HSE06 predicts that PtMn in P4/mmm (remark: doubtful: the run may have ended in a false, metastable or unconverged electronic or spin state) has an average DOS within approximately ±0.4 eV of the Fermi level of 0.283 states/eV per atom and a maximum spin magnetic moment on a single atom of 4.258 Bohr magnetons. Experimentally, it has an ordered moment of 4.3 μB (tetragonal, for Mn, 290 K).

PBEsol predicts that Nb3W in P4/mmm has an average DOS within approximately ±0.4 eV of the Fermi level of 1.079 states/eV per atom.

PBEsol gives a Nb_Ta center (10-fold site) in Ta2Ni3 in P4/nmm (1 of 16 replaced) an average DOS within approximately ±0.4 eV of the Fermi level of 0.532 states/eV per atom.

HSE06 predicts that Ba2AgCu in Pmc21 has an average DOS within approximately ±0.4 eV of the Fermi level of 0.584 states/eV per atom.

PBEsol predicts that Ti2Ir6B in P4/mmm has an average DOS within approximately ±0.4 eV of the Fermi level of 0.373 states/eV per atom.

r2SCAN+SOC gives Ca2Pd9Sb4 in P-3m1 an average DOS within approximately ±0.4 eV of the Fermi level of 0.462 states/eV per atom.

PBEsol predicts that WCu6Ni in P4/mmm (remark: doubtful) has an average DOS within approximately ±0.4 eV of the Fermi level of 0.961 states/eV per atom.

HISS gives a neutral V_Ti center in ScTiPd2 in P4/mmm (32-atom host supercell) an average DOS within approximately ±0.4 eV of the Fermi level of 0.612 states/eV per atom.

HSE06 predicts that S substituting for P in rock-salt InP in Fm-3m (1 in 16) has an average DOS within approximately ±0.4 eV of the Fermi level of 0.343 states/eV per atom.

HSE06 predicts that Cd substituting for Zn in BaLaZn2Si2 in P-3m1 (1 in 8) has an average DOS within approximately ±0.4 eV of the Fermi level of 0.428 states/eV per atom.

r²SCAN predicts that a neutral Vac_V center (site 2 of 4) in V15Al in Pm-3m (32-atom host supercell) has an average DOS within approximately ±0.4 eV of the Fermi level of 1.282 states/eV per atom.

r²SCAN gives ScZr2ZnN in P4/mmm an average DOS within approximately ±0.4 eV of the Fermi level of 0.440 states/eV per atom.

r²SCAN gives Ge8Si5C3 in Cm an average DOS within approximately ±0.4 eV of the Fermi level of 0.096 states/eV per atom.

HSE06 gives P substituting for Ge in GeSi12C in R3m (1 in 4) an average DOS within approximately ±0.4 eV of the Fermi level of 0.099 states/eV per atom.

r2SCAN+SOC gives a neutral Ta vacancy (6-fold site) in Ti3Ta3C4Si2 in P-3m1 (48-atom cell) an average DOS within approximately ±0.4 eV of the Fermi level of 0.294 states/eV per atom.

r²SCAN gives an I_Te center in Nb3AsTe3 in P63/m (1 of 18 replaced) an average DOS within approximately ±0.4 eV of the Fermi level of 0.418 states/eV per atom.